wz-AlN with a cation-site Sc concentration of 16.7%, (0001)-oriented film at 0% epitaxial strain, biaxial, one Al40Sc8N48 special quasirandom structure, uniform switching through the hexagonal layered (h-BN-type) phase / HSE06 on r2SCAN+rVV10 geometries / calculated bandgap (at the transition state): 3.2 eV
Pbcn-phase Hf0.5Zr0.5O2 with Ce substituting 6.25% of the cations, on a (111) polar-phase template at +3% epitaxial strain, in its own energetically favored orientation, one Hf15Zr15Ce2O64 quasirandom configuration / r2SCAN meta-GGA (remark: not checked against measurements) / calculated bandgap (counting any defect levels): 2.4 eV
Hf0.5Zr0.5O2 (polar orthorhombic Pca2₁) doped with Ca on 3.12% of the cation sublattice and charge-balanced by vacancies on 1.56% of O sites, on a (001) polar-phase template at +2% epitaxial strain, in its own energetically favored orientation, one Zr16Hf15CaO63 quasirandom configuration / DFT-LDA (remark: not checked against measurements) / calculated bandgap (counting any defect levels): 3.6 eV
the 180° domain wall on (11-20) in wurtzite SiC, the armchair inversion boundary, at +4% biaxial strain across the polar axis / HSE06 on r2SCAN+rVV10 geometries (remark: not checked against measurements; small changes of the gap are unreliable) / calculated bandgap (of a single domain, on the supercell's k-mesh): 3.1 eV / calculated bandgap (with the walls, on the supercell's k-mesh): 3.1 eV / valence-band edge shift with respect to the single domain: 0.09 eV / CBM shift with respect to the single domain: 0.03 eV
rutile TiO2, (100) film at -0.5% biaxial strain, space group Pnnm / HSE06 on r2SCAN+rVV10 geometries (remark: not checked against measurements) / calculated bandgap: 3.4 eV
indium-doped Al0.67Sc0.33N, hexagonal BN-like polymorph with planarity enforced, 8.33% cation-site doping, fully relaxed, single Al28Sc16In4N48 SQS / r2SCAN+rVV10 (remark: the same calculation in HSE06 missed its lab check) / calculated bandgap (counting any defect levels): 2.1 eV
magnesium- and hafnium-codoped wurtzite GaN, with 8.33% and 8.33% of cation sites occupied, respectively, (0001)-oriented film at -2% biaxial strain, single Ga40Mg4Hf4N48 special quasirandom structure / HSE06 on r2SCAN+rVV10 geometries (remark: this method missed its lab check) / calculated bandgap (counting any defect levels): 3.2 eV
Pca21-phase ZrO2 doped with 6.25% Al and 6.25% Gd (cation-site basis) and containing 3.12% compensating O vacancies (O-site basis), fully relaxed, single Zr28Al2Gd2O62 SQS / HSE06 on r2SCAN+rVV10 geometries (remark: not checked against measurements; a more distorted form of the stress-free polar phase is lower; 4f levels left out) / calculated bandgap (counting any defect levels): 4.9 eV
cubic zinc-blende AlN with 12.5% of the cations substituted by B and 12.5% by Y, fully relaxed, single Al36B6Y6N48 SQS / DFT-LDA (remark: the same calculation in HSE06 missed its lab check) / calculated bandgap (counting any defect levels): 2.2 eV
scandium-doped AlN, hexagonal BN-like polymorph with planarity enforced, 25% cation-site doping, +2% biaxial strain relative to the wurtzite phase's (0001) plane, one Al36Sc12N48 SQS cell / HSE06 on r2SCAN+rVV10 geometries (remark: this method missed its lab check) / calculated bandgap (counting any defect levels): 2.9 eV
perovskite SrTiO3, (110) film at -0.5% biaxial strain, space group P1 / DFT (PBEsol) (remark: not checked against measurements; its symmetry isn't settled) / calculated bandgap: 2.0 eV
ZrO2 (polar orthorhombic Pca2₁) doped with Sr on 3.12% of the cation sublattice and charge-balanced by vacancies on 1.56% of O sites, fully relaxed, single Zr31SrO63 SQS / HSE06 on r2SCAN+rVV10 geometries (remark: not checked against measurements) / calculated bandgap (counting any defect levels): 5.1 eV
180° domain wall on the (11-20) plane in wurtzite GaN, armchair 180° wall, a-lattice strained biaxially by +4%, ⊥ P_s / r2SCAN+rVV10 (remark: not checked against measurements; small changes of the gap are unreliable) / calculated bandgap (of a single domain, on the supercell's k-mesh): 1.8 eV / calculated bandgap (with the walls, on the supercell's k-mesh): 1.8 eV / valence-band edge shift with respect to the single domain: 0.03 eV / CBM shift with respect to the single domain: 0.01 eV
wurtzite Al0.67Sc0.33N with Ga on 25% of the cation sites, stress-free, one quasi-random Al20Sc16Ga12N48 cell / HSE06 on r2SCAN+rVV10 geometries (remark: this method missed its lab check) / calculated bandgap (counting any defect levels): 4.5 eV
t-phase HfO2 (space group P42/nmc) with 6.25 cation% Y and 6.25 cation% Ta, on a (001) polar-phase template at -2% epitaxial strain, in its own energetically favored orientation, one Hf28Y2Ta2O64 quasirandom configuration / HSE06 on r2SCAN+rVV10 geometries (remark: not checked against measurements; the tetragonal cell is distorted, and is tetragonal only on average) / calculated bandgap (counting any defect levels): 5.6 eV
non-polar orthorhombic (Pbcn) HfO2 with Al on 12.5% of the cation sites and compensating vacancies on 3.12% of the O sites, with the dopants clustered on neighbouring sites, stress-free, Hf28Al4O62 cell / DFT (PBEsol) (remark: not checked against measurements) / calculated bandgap (counting any defect levels): 4.0 eV